Computed values

| Crystal | Case | Theory | Remark | E_f + Em (lowest formation energy, long-range migration barrier), q = +1 [eV] |
|---|---|---|---|---|
| interstitial H in amorphous InGaZnO4 | 168-atom sample no. 6, Fermi level at the conduction band minimum, against ½H2 | hybrid DFT (HSE06) | a learned potential made the glass; the activation energy is too high, to judge by measurements | 0.37 |